According to HSE06 hybrid DFT, a Br-for-O substitution in IGZO (R3m, #160) (ordered model, O site coordinated by 1 Ga and 3 Zn, charge state +1) (remark: its small supercell probably lowers the symmetry) has a distance between Br and its 3 nearest Zn neighbours of 2.40 Å, a stretching force constant between bromine and each of its 3 nearest zinc atoms of 4.9 eV/Å², a distance between Br and its nearest Ga neighbour of 2.53 Å and a Br–Ga stretching force constant for the nearest Ga atom of 2.8 eV/Å².